Calculated properties

* Mo (Im-3m), H-H pair (interstitial H), 108-site supercell, 1.62 Å apart, sharing 3 host neighbours, each H beside 4 Mo: PBEsol on rescaled r2SCAN geometries (remark: not checked against measurements) binding energy (positive for attraction) -0.374 eV